A neutral hydrogen interstitial defect in rhombohedral Sn2Ge3SiN8 (No. 160) (28-atom host supercell, chemical potentials taken from the elemental phases) was studied in HSE06 (remark: doubtful: it includes the strain energy of another functional's geometry), where its defect formation energy equals 1.81 eV. Within MS1, a neutral zinc antisite on the yttrium site (14-fold site) in tetragonal Y3RhZn2 (No. 123) (24-atom host supercell, chemical potentials taken from the elemental phases) (remark: doubtful: it includes the strain energy of another functional's geometry) is found to have a defect formation energy of 1.29 eV. Within SOGGA, a neutral vacant ruthenium site in orthorhombic TiRuGe (No. 62) (24-atom host supercell, chemical potentials taken from the elemental phases) (remark: doubtful: it includes the strain energy of another functional's geometry) is found to have a defect formation energy of 1.75 eV. Within PBEsol, a neutral vacant ytterbium site in hexagonal YbCu2 (No. 194) (Yb-rich case, periodic cell with 36 atoms) is found to have a defect formation energy of 1.40 eV. Within PBEsol, a neutral gallium antisite on the titanium site (site 2 of 3) in orthorhombic Ti5VGa6 (No. 71) (36-atom host supercell, chemical potentials taken from the elemental phases) is found to have a defect formation energy of 0.77 eV. Within PET-MAD-S 1.6 (machine-learned potential), a neutral vacant sulfur site (site 5 of 8) in triclinic CaSb2S4 (No. 1) (28-atom host supercell, chemical potentials taken from the elemental phases) (remark: doubtful) is found to have a defect formation energy of 1.44 eV. Within HSE06, a neutral Ti vacancy in Mg2ScTi3S8 (R-3m) (28-atom cell, from the pure elements) (remark: doubtful: it includes the strain energy of another functional's geometry) is found to have a defect formation energy of 3.14 eV. Within HSE06, a neutral native gallium interstitial in tetragonal Ga2SSe2 (No. 109) (50-atom host supercell, chemical potentials taken from the elemental phases) (remark: doubtful: it includes the strain energy of another functional's geometry) is found to have a defect formation energy of 1.92 eV.